First-principles data

When orthorhombic CuY2 in Pnma is calculated with r2SCAN meta-GGA, the average Y Bader charge is 1.26 e and the average Cu Bader charge is -2.52 e.

When orthorhombic ordered Ba2.5Sr1.5Ni in Ibam is calculated with r2SCAN meta-GGA, the average Ba Bader charge is 0.50 e, the average Sr Bader charge is 0.34 e and the average Ni Bader charge is -1.77 e.